First-principles data

r²SCAN run on ordered Mg0.2Cd0.8S in Cm, no. 8, chlorine atom occupying a sulfur lattice site (site 2 of 5), 1 in 15 (remark: doubtful: the moment doesn't fit the electron count, so bands are partly filled on this k-mesh) finished: computed widest gap near the Fermi level = 1.497 eV, computed gap between filled and empty levels = 0.000 eV
HSE06 run on (110)-oriented NbRh2Al3 surface in P4/mmm, no. 123, 8.3 Å film finished: density of states within about 0.2 eV of the Fermi level = 0.469 states/eV per atom